{"formula": "N_O with added H near the a-Al2O3/a-InGa3Zn2O8 interface", "case": "d_int = 6.3 Å (in a-InGa3Zn2O8, from interface #1)", "xc": "hybrid DFT (HSE06)", "remark": "one site in one model", "M_tot (spin) for charge state +1 [μ_B]": 1, "largest atomic Hirshfeld spin population, on N, charge state +1 [μ_B]": 0.66}
{"formula": "NH2/H-terminated Si(100)-(2×1) (one of each per dimer, all NH2 on the same side of the dimer row)", "case": "surface N atom (bonded to 2 H and Si, and to Si of the adsorbate; donating an H bond to I, donating an H bond to N; level with the adsorbate-free surface's top heavy atom) beside reacted SiH2I2 (split into H2ISi (on N) and I (with no bond to the surface)), surface concentration Γ = 0.85 nm⁻²", "xc": "PBEsol ΔSCF on r2SCAN+rVV10 geometries", "remark": "its lab check passed, but had no case like this; other products may be lower", "N 1s binding energy (referenced to the vacuum level of the adsorbate-free surface, calibrated to one measured line) [eV]": 403.86}
{"formula": "cubic Ir", "sg": "Fm-3m, no. 225", "case": "Ti_Ir-H_i pair, 108-site supercell, pair separation 1.85 Å, 3 common host neighbors, H coordinated by 3 Ir", "xc": "DFT (r2SCAN)", "relaxation volume change ΔV_rel on pairing [Å3]": 0.9, "max. displacement of a matrix atom [Å]": 0.09, "partial charge on titanium from Bader analysis [e]": 1.57, "shortest Ti-Ir interatomic distance [Å]": 2.63, "off-centre shift of titanium relative to its lattice site [Å]": 0.11, "partial charge on hydrogen from Bader analysis [e]": -0.23}
{"formula": "La-doped HfO2/SiO2 on Si(001)", "case": "added F atom (bonded to 1 Si at 1.60 Å; 0.7 Å into the amorphous SiO2 from the Si/SiO2 interface at the channel's upper face) at a Si dangling bond (backed by two Si and one O) with added F (charge 0; 0.1 Å into the amorphous SiO2 from the Si/SiO2 interface at the channel's upper face) in a stack", "xc": "hybrid DFT (HSE06)", "remark": "one small model of the interface", "fluorine partial atomic charge (IAO scheme, ground state) [e]": -0.54}
{"formula": "clean (-111) face of HfO2 in the monoclinic phase", "case": "C atom (in C12H10Co2O6; bonded to 3 C and Co) of reacted dicobalt hexacarbonyl tert-butylacetylene (rearranged), surface concentration Γ = 0.76 nm⁻²", "xc": "r2SCAN ΔSCF on r2SCAN+rVV10 geometries", "remark": "not checked against measurements; other products may be lower", "initial-state part of the C 1s shift (relative to C bonded to 2 C and 2 Co in gaseous CCTBA) [eV]": 0.68}
{"formula": "the gas-phase ligand exchange Rh(Me-amd)(CO)2 + Al(CH3)3 → Rh(CH3)(CO)2 + Al(Me-amd)(CH3)2", "case": "Me-amd: N,N'-dimethylacetamidinate", "xc": "ωB97M-V//ωB97X-D3(BJ)", "Eckart tunnelling correction κ for the highest-energy TS at 100 °C": 1, "Eckart tunnelling correction κ for the highest-energy TS at 200 °C": 1, "Eckart tunnelling correction κ for the highest-energy TS at 300 °C": 1, "Eckart tunnelling correction κ for the highest-energy TS at 400 °C": 1}
{"formula": "(110)-oriented GaP surface, otherwise free of adsorbates", "case": "reaction CH3* + H* → CH4(g) (recombinative desorption) at two bonded surface atoms (Ga-CH3 and P-H), slab area 1.25 nm² per cell", "xc": "r2SCAN+rVV10", "remark": "not checked against measurements", "E(separated products) − E(initial state) [eV]": 0.17, "reaction energy to the adsorbed products, before desorption [eV]": -0.02, "desorption energy E_des of the gaseous product [eV]": 0.19}
{"formula": "additional silver atom in the amorphous LaAlO3 matrix", "case": "q = +1, mean over supercells", "xc": "PBEsol on r2SCAN geometries", "remark": "not checked against measurements; a learned potential made the glass", "ΔE‡ for 10 Å migration from the lowest-energy site [eV]": 1.79}
{"formula": "alpha-quartz SiO2", "case": "Sn atom occupying a Si lattice site next to a Sn atom occupying a Si lattice site, charge -1, spin 1/2, about C1 symmetry, nucleus: O with 1 Si at 1.60 Å and 1 Sn at 1.97 Å, 3.86 Å from the atom with the most spin", "xc": "PBEsol on HSE06 geometries", "remark": "a lower, rearranged state exists", "Fermi contact hyperfine coupling a_iso of ¹⁷O [MHz]": -72.1, "A_dip(¹⁷O) (A∥ = A_iso + 2A_dip) [MHz]": -14.5, "¹⁷O quadrupolar coupling constant CQ [MHz]": -4.73, "net spin within the atom's Voronoi cell [electrons]": 0.099}
{"formula": "bare (0001) surface of hexagonal La2O3", "case": "band of the antisymmetric La-O stretch of O bonded to three La and Si (2 modes per cell) at the reacting site after the step SiMe3(NMe2) → SiMe3* + NMe2*, supercell cross-section 1.2 nm²", "xc": "r2SCAN+rVV10", "remark": "the product may have lower forms", "bond length averaged over the stretching bonds [Å]": 2.635, "Cartesian spring constant between the bonded atoms along the internuclear axis [eV/Å²]": 0.4}
{"formula": "m-ZrO2", "case": "Bi atom occupying a Zr lattice site, charge 0, spin 1/2, about C1 symmetry, nucleus: O with 2 Zr at 2.03 to 2.14 Å and 1 Bi at 2.13 Å, 2.13 Å from the atom with the most spin", "xc": "PBEsol on HSE06 geometries", "remark": "this charge is never the stable one", "Fermi contact hyperfine coupling a_iso of ¹⁷O [MHz]": -31.2, "A_dip(¹⁷O) (A∥ = A_iso + 2A_dip) [MHz]": -17.3, "¹⁷O quadrupolar coupling constant CQ [MHz]": -3.12, "net spin within the atom's Voronoi cell [electrons]": 0.107}
{"formula": "clean Rh(111) surface after uptake of 12.1 Cl atoms/nm²", "case": "0.75 nm^2 surface supercell", "xc": "r2SCAN+rVV10", "remark": "a rebuilt layer, which a real surface needn't reach; from a provisional projection; r2SCAN+rVV10's magnetism here may be an artefact", "bond-averaged Cl-Rh ICOHP for added Cl atoms with Rh coordination number 2 [eV]": -2.33, "avg. Cl-Rh bond order from ICOBI, added Cl on 2 Rh": 0.35}
{"formula": "c-BN", "case": "C atom occupying a N lattice site next to the N vacancy, charge +1, spin 1/2, about Cs symmetry, nucleus: C with 4 B at 1.49 to 1.62 Å, part of the defect, 4.1 Å from the atom with the most spin", "xc": "r2SCAN on HSE06 geometries", "remark": "in a test radical the isotropic part was over 25% off the all-electron value", "isotropic ¹³C hyperfine coupling constant [MHz]": 3.02, "dipolar ¹³C hyperfine coupling constant T (A∥ = a_iso + 2T) [MHz]": 5.09}
{"formula": "additional tantalum atom in the amorphous Ru72B28 matrix", "case": "optimized from starting points in the largest free-volume pockets, avg. over sites", "xc": "RPBE on r2SCAN geometries", "remark": "not checked against measurements; a learned potential made the glass; other atoms move most in some hops; some hops end in hardly any well", "dissolution energy at the saddle point of the lowest-barrier hop, relative to bulk Ta [eV]": 1.82}
{"formula": "Ni(acac)2 adsorbed on Al-terminated Ni2Al3(10-11)", "case": "acac: acetylacetonate", "xc": "RPBE//rev-vdW-DF2", "remark": "the same calculation in rev-vdW-DF2 missed its lab check", "adsorbate binding energy (negative = attractive) [eV]": -3.05, "reaction energy to form it from solid nickel and gaseous CH4, H2O and H2 [eV]": 9.80}
{"formula": "pristine Ti(0001)", "case": "O atom (in C5H7O; bonded to C, and to 3 Ti of the surface) of reacted acetylacetone (enol) (split into C5H7O (on Ti), O (on Ti) and H (on Ti)), surface concentration Γ = 0.84 nm⁻²", "xc": "RPBE ΔSCF on r2SCAN+rVV10 geometries", "remark": "not checked against measurements; other products may be lower", "core-level O 1s binding-energy shift (relative to O bonded to C in gaseous Hacac, after adding the adsorbate-free surface's work function) [eV]": -1.21}
{"formula": "an N vacancy with added F near the interface of Si3N4 on the polar faces of Al0.25Ga0.75N", "case": "1.2 Å into the amorphous Si3N4 from interface 1, the metal face, (0001), of Al0.25Ga0.75N against Si3N4", "xc": "HISS", "remark": "one site in one model; shallow levels aren't counted", "charge state with minimum formation energy at the Al0.25Ga0.75N VBM [e]": 2, "q(EF = E_CBM), Al0.25Ga0.75N [e]": 0.00}
{"formula": "Ta(NMe2)5 adsorbed on fluorinated bixbyite Y2O3(111), with 3.1 bridging F per nm²", "case": "coverage 0.52 per nm², intact", "xc": "r2SCAN+rVV10 in VASP", "remark": "not checked against measurements", "electronic adsorption energy ΔE_ads, exothermic negative [eV]": -1.40}
{"formula": "monoclinic (P21/c) HfO2 with Er on 6.25% of the cation sites and compensating vacancies on 1.56% of the O sites", "case": "clamped to the polar phase's (001) plane at 0% biaxial strain, in its own lowest orientation, one quasi-random Hf30Er2O63 cell", "xc": "DFT (r2SCAN)", "remark": "not checked against measurements", "energy referenced to the polar Pca21 film [meV per formula unit]": -41.6}
{"formula": "perovskite (KTaO3)_8 containing 4 substitutional Nb at Ta positions", "case": "single quasi-random supercell, zero stress", "xc": "r2SCAN+rVV10", "remark": "not checked against measurements", "excess energy over a mechanical mixture of 0.5 perovskite KTaO3 and 0.5 perovskite KNbO3 [meV per formula unit]": 8.7}
{"formula": "tetragonal (P42/nmc) ZrO2 co-doped with 3.12 at.% Ca and 3.12 at.% W (cation basis)", "case": "stress-free, Zr30CaWO64 SQS supercell, one configuration", "xc": "HSE06 on r2SCAN+rVV10 geometries", "remark": "not checked against measurements", "computed Eg (counting any defect levels) [eV]": 4.3}
{"formula": "bare diamond(100), with symmetric dimers (2×1)", "case": "C atom (bonded to 3 H and C; C-C 1.49 Å) of intact adsorbed acetylacetone (enol), coverage 0.99 per nm²", "xc": "PBEsol ΔSCF on r2SCAN+rVV10 geometries", "remark": "not checked against measurements; at best metastable, as a reacted form is lower", "C 1s CLS (zero at C attached to 3 H and C in gas-phase acacH, with a heavy-atom bond length of 1.49 Å) [eV]": -0.85}
{"formula": "the reaction H2O2* → 2 OH* on Mo(110) precovered with 2.3 acac per nm²", "case": "1.75 nm² cell, acac: acetylacetonate", "xc": "r2SCAN+rVV10//rev-vdW-DF2", "remark": "the same calculation in rev-vdW-DF2 missed its lab check on clean surfaces' barriers; the layer has a lower arrangement that the search missed; no saddle, as the path falls straight to the products; a reactant or product has no intact minimum", "Ea,app along the proposed path (gas-phase reactant as reference) [eV]": -1.18}
{"formula": "non-crystalline In-Zn oxide of metal composition In:Zn = 5:1", "case": "O atom (bonded to 3 In and 1 Zn at 2.04 to 2.20 Å), sample 5, generated by quenching, no defect introduced", "xc": "r2SCAN with semicore states", "remark": "such values missed their lab check; a learned potential made the glass", "nuclear quadrupole coupling constant C_Q of ¹⁷O [MHz]": 1.73}